DFT results

In7RhGeO8 (F-43m) | r²SCAN | shortest Ge–O distance: 1.78 Å | shortest In–O distance: 2.12 Å | shortest In–Rh distance: 2.53 Å